Calculated properties

According to r²SCAN, orthorhombic B$_{2}$Ni$_{4}$Ta (space group Cmmm, No. 65) has a net magnetization of 0.09 μB per atom.
According to r²SCAN, BaCu4S4 (space group I4/m) has an average atomic basin volume of barium from Bader analysis of 24.9 Å^3, an average atomic basin volume of copper from Bader analysis of 12.9 Å^3 and an average atomic basin volume of sulfur from Bader analysis of 23.2 Å^3.
According to r²SCAN, trigonal CaInLa (space group P3m1, No. 156) has an unscreened plasma frequency of 0.72 eV, a Fermi velocity v$_{F}$ (rms) of 2.57 ×10⁵ m/s, a ρλ of 279 ×10⁻¹⁶ Ω m², a lowest plasma frequency ω$_{p}$ of 0.68 eV, a largest principal plasma frequency of 0.74 eV and a ρλ along the most favorable axis of 275 ×10⁻¹⁶ Ω m².
According to r²SCAN, orthorhombic CuF$_{5}$Ge (space group Immm, No. 71) has a volume of 13.1 Å^3/atom.
According to r²SCAN, rhombohedral Bi$_{2}$O$_{6}$TlY (space group R3, No. 146) has an electron effective mass of 2.30 m_0.
At the r²SCAN level, C15 LaRh$_{2}$ (space group Fd$\bar{3}$m, No. 227) shows a CIE 1976 lightness of 81, an a* coordinate in CIELAB color space of 5, a CIE b* of 6 and a chroma C* of 8.
According to r²SCAN shifted to the HSE06 gap, trigonal BaCa$_{2}$MgO$_{8}$Si$_{2}$ (space group P$\bar{3}$m1, No. 164) has a long-wavelength refractive index of 1.75, an electronic contribution to the dielectric constant of 3.06, a RI at 589 nm of 1.77, an optical anisotropy Δn in the long-wavelength limit of 0.044, a refractive-index anisotropy at 589 nm of 0.045 and an Abbe number (ν$_{d}$) of 58.
According to r²SCAN, SrAl2Si2O8 (space group C2/c) has a main component V$_{zz}$ of the EFG tensor at Sr of -6.07 ×10²¹ V/m², a η$_{Q}$(Sr) of 0.19, a Sr quadrupolar coupling constant C$_{Q}$ (absolute value) of 44.8 MHz and a maximum strontium nuclear quadrupole resonance (NQR) frequency of 7.44 MHz.